Computed values

Formula  Symmetry  Theory  Energy of mixing from K2NaLiTe2 and K2NaLiSe2 in the P-4m2 structure [meV/atom]
K2NaLiTeSe  I212121  optB88-vdW  11.08